* gas-phase DEA channel P(OH)<sub>2</sub> + e⁻ → P(OH) + OH⁻: r2SCAN-D4//ωB97X-D3(BJ) (remark: not checked against measurements) thermochemical reaction threshold ΔE(0 K) 2.36 eV
* the gas-phase dissociative electron attachment e⁻ + WO(NH2)2 → WO(NH2)⁻ + NH2: ωB97M-V//ωB97X-D3(BJ) (remark: not checked against measurements; a ground state's spin is unsure) thermochemical reaction threshold ΔE(0 K) 3.32 eV
* the gas-phase dissociative electron attachment e⁻ + SiMe2F(NHSiMe3) → SiMe2F + NHSiMe3⁻: B2GP-PLYP-D3(BJ)//ωB97X-D3(BJ) (remark: not checked against measurements) thermochemical reaction threshold ΔE(0 K) 3.36 eV
* SnH<sub>2</sub>F⁻ + H dissociation channel of electron attachment to an isolated SnH<sub>3</sub>F molecule: ωB97M-V//ωB97X-D3(BJ) (remark: not checked against measurements) thermochemical reaction threshold ΔE(0 K) 0.82 eV
* gas-phase dissociative ionization e⁻ + AsH(OMe) → As(OMe)⁺ + H + 2 e⁻: r2SCAN-D4//ωB97X-D3(BJ) (remark: not checked against measurements) thermochemical reaction threshold ΔE(0 K) 10.91 eV
* gas-phase dissociative electron attachment e⁻ + Si(vinyl)F → SiF⁻ + C2H3: CCSD(T)//ωB97X-D3(BJ) (remark: not checked against measurements) thermochemical reaction threshold ΔE(0 K) 2.83 eV
* gas-phase dissociative electron attachment e⁻ + Si(allyl)(OMe)3 → Si(allyl)(OMe)2⁻ (rearranged) + OCH3: B2GP-PLYP-D3(BJ)//ωB97X-D3(BJ) (remark: not checked against measurements) thermochemical reaction threshold ΔE(0 K) 3.97 eV
* ReO<sub>2</sub>Cl⁻ + O dissociation channel of electron attachment to an isolated ReO<sub>3</sub>Cl molecule: PBE0-D3(BJ)//ωB97X-D3(BJ) (remark: not checked against measurements) thermochemical reaction threshold ΔE(0 K) 3.48 eV